First-principles data

[r²SCAN] CaPbGeO5 (C2/c): mean Bader basin volume (Ca) = 12.6 Å³, mean Bader basin volume (Pb) = 13.5 Å³, mean Bader basin volume (Ge) = 8.1 Å³, mean Bader basin volume (O) = 15.0 Å³
[r²SCAN] hexagonal GaCuIr (#187): mean Bader basin volume (Ir) = 18.1 Å³, mean Bader basin volume (Cu) = 10.7 Å³, mean Bader basin volume (Ga) = 10.9 Å³
[r²SCAN+rVV10] monoclinic HfIn₂I₄Br₂ (#12): mean Bader basin volume (In) = 32.7 Å³, mean Bader basin volume (Hf) = 13.4 Å³, mean Bader basin volume (I) = 43.9 Å³, mean Bader basin volume (Br) = 36.4 Å³
[r²SCAN] type-II clathrate germanium (#227): mean Bader basin volume (Ge) = 24.3 Å³
[r²SCAN] tetragonal TiGeSe (#129): mean Bader basin volume (Ti) = 10.2 Å³, mean Bader basin volume (Ge) = 17.9 Å³, mean Bader basin volume (Se) = 23.1 Å³
[r²SCAN] SrLaIn2 (Pmmm): mean Bader basin volume (Sr) = 22.0 Å³, mean Bader basin volume (La) = 26.4 Å³, mean Bader basin volume (In) = 39.7 Å³
[r²SCAN+rVV10] K2ZnSnSe4 (I-42m): mean Bader basin volume (K) = 19.9 Å³, mean Bader basin volume (Zn) = 14.7 Å³, mean Bader basin volume (Sn) = 19.9 Å³, mean Bader basin volume (Se) = 34.8 Å³
[r²SCAN+rVV10] orthorhombic GaCu₃Te₄ (#31): mean Bader basin volume (Cu) = 16.3 Å³, mean Bader basin volume (Ga) = 18.1 Å³, mean Bader basin volume (Te) = 34.4 Å³
[r²SCAN] monoclinic IrSr₂ (#12): mean Bader basin volume (Sr) = 25.1 Å³, mean Bader basin volume (Ir) = 45.3 Å³
[r²SCAN] tetragonal Al₂CuPd (#123): mean Bader basin volume (Pd) = 21.9 Å³, mean Bader basin volume (Cu) = 17.7 Å³, mean Bader basin volume (Al) = 7.3 Å³
[r²SCAN] monoclinic AlAu₂Ba₂ (#12): mean Bader basin volume (Ba) = 30.7 Å³, mean Bader basin volume (Au) = 38.8 Å³, mean Bader basin volume (Al) = 13.8 Å³
[r²SCAN] orthorhombic SnCu₂P (#59): mean Bader basin volume (Cu) = 12.4 Å³, mean Bader basin volume (Sn) = 22.2 Å³, mean Bader basin volume (P) = 18.1 Å³